Si(100) slab with Cl surface coverage of 6.8 atoms per square nanometre, built from the bare p(2×2) surface with buckled dimers, reaction Cl(g) → Cl(surface), surface unit cell of 1.18 nm²
functional: RPBE//r2SCAN+rVV10
remark: r2SCAN+rVV10 missed its lab check on metals
coverage-averaged reaction energy, 0 → this coverage: -3.65 eV

Cu(111) + 9.1 F/nm² (adsorbed on the bare surface), reaction HF(g) → F(surface) + 1/2 H2(g), surface unit cell of 0.66 nm²
functional: r2SCAN+rVV10
remark: this method missed its lab check
coverage-averaged reaction energy, 0 → this coverage: -0.28 eV

initially clean monoclinic HfO2(-111) with 6.9 O atoms per nm² replaced by S, reaction O(surface) + 1/2 S2(g) → S(surface) + 1/2 O2(g), surface unit cell of 1.31 nm²
functional: RPBE//r2SCAN+rVV10
remark: not checked against measurements; a rebuilt layer, which a real surface needn't reach
coverage-averaged reaction energy, 0 → this coverage: 1.91 eV